Calculated properties

Task: estimate the r2SCAN+D3(BJ) result for a neutral vacancy on the Pd sublattice (site 2 of 2) in ZnPd6Zr in #123 (32-atom simulation cell, with respect to the elemental phases).
Answer: defect formation energy 1.9 eV

Task: estimate the hybrid DFT (HSE06) result for a neutral As vacancy (site 4 of 4) in HgGa4As4S in Cm (30-atom cell, from the pure elements) (remark: doubtful: it includes the strain energy of another functional's geometry).
Answer: defect formation energy 3.9 eV

Q: What does DFT (r2SCAN) give for neutral H in an interstitial position in SnGe5 in #4 (Sn-rich case, periodic cell with 24 atoms)?
A: The defect formation energy is 0.9 eV.

Q: What does hybrid DFT (HSE06) give for a neutral vacancy on the Sr sublattice (8-fold site) in AlSr2GeAs in #2 (30-atom simulation cell, with respect to the elemental phases) (remark: doubtful: it includes the strain energy of another functional's geometry)?
A: The defect formation energy is 3.5 eV.

Q: What does hybrid DFT (HSE06) give for a neutral In vacancy (4-fold site) in CdZnIn4O8 in R3m (28-atom cell, from the pure elements) (remark: doubtful: it includes the strain energy of another functional's geometry)?
A: The defect formation energy is 8.8 eV.

Q: What does DFT (LDA) give for a neutral Se vacancy (next to 6 Pb) in Pb2CdSe3 in P-3m1 (24-atom cell, from the pure elements) (remark: doubtful: it includes the strain energy of another functional's geometry)?
A: The defect formation energy is 2.3 eV.

Q: What does GAM give for a neutral Ir vacancy in SrHfIr2Al in I-4m2 (25-atom cell, from the pure elements) (remark: doubtful: it includes the strain energy of another functional's geometry)?
A: The defect formation energy is 2.2 eV.

Q: What does DFT-PBEsol give for a neutral vacancy on the La sublattice in NiPd4La2Sb3 in #115 (30-atom simulation cell, with respect to the elemental phases)?
A: The defect formation energy is 4.3 eV.

Task: estimate the DFT (r2SCAN) result for the neutral O self-interstitial in Cs3SO4F in #215 (36-atom simulation cell, with respect to the elemental phases).
Answer: defect formation energy 3.2 eV

Task: estimate the DFT-PBEsol result for a neutral Co-on-Al antisite defect (next to 6 Al, 4 Cu and 1 Rh) in Al6Cu2CoRh in #156 (30-atom simulation cell, with respect to the elemental phases).
Answer: defect formation energy 1.6 eV

Task: estimate the hybrid DFT (HSE06) result for a neutral Ir interstitial in SrNbIr2Al in I-4m2 (25-atom cell, from the pure elements) (remark: doubtful: it includes the strain energy of another functional's geometry).
Answer: defect formation energy 1.3 eV

Q: What does DFT-PBEsol give for a neutral Cu interstitial in Na3HgF6 in R3 (30-atom cell, from the pure elements)?
A: The defect formation energy is -3.9 eV.

Task: estimate the hybrid DFT (HSE06) result for a neutral vacancy on the As sublattice (site 2 of 5) in Ga4In2PAs5 in #8 (36-atom simulation cell, with respect to the elemental phases) (remark: doubtful: it includes the strain energy of another functional's geometry).
Answer: defect formation energy 3.8 eV

Task: estimate the hybrid DFT (HSE06) result for a neutral vacancy on the Pt sublattice in NiPtCoSi3 in #160 (24-atom simulation cell, with respect to the elemental phases) (remark: doubtful: it includes the strain energy of another functional's geometry).
Answer: defect formation energy 2.1 eV

Q: What does DFT (LDA) give for the neutral Sr self-interstitial in ordered Sr0.5Ca0.5TiN2 in #99 (32-atom simulation cell, with respect to the elemental phases) (remark: doubtful: it includes the strain energy of another functional's geometry)?
A: The defect formation energy is 2.5 eV.

Q: What does optB88-vdW give for a neutral Ti-on-Nb antisite defect in GaNbTiC in #187 (32-atom simulation cell, with respect to the elemental phases) (remark: doubtful: it includes the strain energy of another functional's geometry)?
A: The defect formation energy is -0.5 eV.

Q: What does DFT (LDA) give for a neutral vacancy on the Sb sublattice in Al3Ti10Sb3 in #189 (32-atom simulation cell, with respect to the elemental phases) (remark: doubtful: it includes the strain energy of another functional's geometry)?
A: The defect formation energy is 4.5 eV.

Task: estimate the hybrid DFT (HSE06) result for a neutral Ti vacancy (next to 1 C and 5 N) in Ti4CrCN4 in C2/m (30-atom cell, from the pure elements) (remark: not the ground state; doubtful: it includes the strain energy of another functional's geometry).
Answer: defect formation energy 3.9 eV

Task: estimate the rev-vdW-DF2 result for a neutral Se-on-Te antisite defect (site 3 of 6) in Bi4Sb2Se3Te6 in #156 (60-atom simulation cell, with respect to the elemental phases) (remark: doubtful: it includes the strain energy of another functional's geometry).
Answer: defect formation energy -0.1 eV

Task: estimate the r2SCAN-L result for a neutral Sr-on-Pb antisite in Sr3PbTe4 in P4/mmm (32-atom cell, from the pure elements) (remark: doubtful: it includes the strain energy of another functional's geometry).
Answer: defect formation energy -2.9 eV

Task: estimate the DFT-PBEsol result for a neutral vacancy on the Ag sublattice in Al9Ag2Ti in #123 (48-atom simulation cell, with respect to the elemental phases).
Answer: defect formation energy 0.4 eV

Task: estimate the AM05 result for a neutral vacancy on the Rh sublattice (13-fold site) in Rh3Sc2Y in #123 (24-atom simulation cell, with respect to the elemental phases) (remark: doubtful: it includes the strain energy of another functional's geometry).
Answer: defect formation energy 2.1 eV

Q: What does rMS-RPBEl give for a neutral vacancy on the Au sublattice (site 5 of 5) in AlAu14Mg in #123 (32-atom simulation cell, with respect to the elemental phases) (remark: doubtful: it includes the strain energy of another functional's geometry)?
A: The defect formation energy is 0.7 eV.

Task: estimate the WC result for a neutral N vacancy (next to 2 Hf, 2 Ti and 2 Zr) in Hf3Zr3Ti2N8 in Cm (48-atom cell, from the pure elements) (remark: doubtful: it includes the strain energy of another functional's geometry).
Answer: defect formation energy 3.9 eV